| Crystal | Space group | System | Method | Remark | Highest stable charge state q_max [e] |
|---|---|---|---|---|---|
| o-hafnium(IV) oxide | Pca2₁, #29 | Ta_Hf–Hᵢ center | hybrid DFT (HSE06) | shallow levels aren't counted | 2 |
| 4H-carborundum | - | Mg_Si–Cᵢ center | hybrid DFT (HSE06) | Mg_Si–C_i(+2) can rearrange into a lower defect; Mg_Si–C_i can rearrange into a lower defect; shallow levels aren't counted | 2 |
| hexagonal lanthanum sesquioxide | - | Si_La–Si_La center | hybrid DFT (HSE06) | shallow levels aren't counted | 3 |
| quartz (silicon(IV) oxide) | P3₂21, #154 | Al_Si–Hf_Si center | hybrid DFT (HSE06) | the host may rearrange around Al_Si–Hf_Si(+1); shallow levels aren't counted | 1 |